Simulation summary

We ran DD-r²SCAN on Mg on the Si site (Mg_Si) in α-quartz silicon dioxide (ground-state configuration in each charge state) (remark: not checked against measurements) and found that its double acceptor level (2-/-) above Ev is 4.87 eV, its pressure coefficient of ε(-1/-2) − EV is -11 meV/GPa and its pressure coefficient of EC − ε(-1/-2) is 140 meV/GPa. When an In atom (neighbours O at 2.12, 2.13, 2.16, 2.35 and 2.48 Å; H at 1.88 Å; nearest metal Ga at 3.08 Å; 1.88 Å from the defect) at interstitial H (charge -1; as H on metal; nearest metals In at 1.9 Å, Ga at 2.0 Å, Zn at 2.6 Å, Ga at 3.1 Å and Zn at 3.4 Å) in InGaZnO₄ in the amorphous state is calculated with r²SCAN ΔSCF (remark: not checked against measurements; a learned potential made the glass; usually not the lowest form at this charge; without the cell's charged background, about 0.2 eV higher per unit of positive charge), the ΔBE(In 3d) relative to the In mean in the defect-free film is -0.04 eV.